Calculated properties

monoclinic ordered Sn0.5Ge0.5Bi2Te4 (C2/m, no. 12) by DFT-LDA → m_e* 0.11 m_0